Calculated properties

r2SCAN ΔSCF predicts that a silicon–calcium defect pair (Si$_{Al}$–Ca$_{Al}$) in α-Al$_2$O$_3$ (charge 0, atom: Ca with 6 O at 2.07 to 2.33 Å, part of the defect) (remark: such values missed their lab check, which had only other elements) has a core-level Ca 2p binding-energy shift (relative to Ca on Al's site at charge -1) of 0.55 eV, an initial-state part of the Ca 2p shift (relative to Ca on Al's site at charge -1) of 0.57 eV and a final-state (screening) part of the Ca 2p shift (relative to Ca on Al's site at charge -1) of -0.02 eV.
PBEsol ΔSCF on r2SCAN geometries gives a tin–calcium defect pair (Sn$_{Ga}$–Ca$_{Ga}$) in β-Ga$_2$O$_3$ (C2/m, No. 12) (charge 0, on the Ga site with 6 O at 1.94 to 2.07 Å, atom: Ca with 6 O at 2.14 to 2.35 Å, part of the defect) (remark: such values missed their lab check, which had only other elements) a core-level Ca 2p binding-energy shift (relative to Ca on Ga's site at charge -1) of 0.42 eV.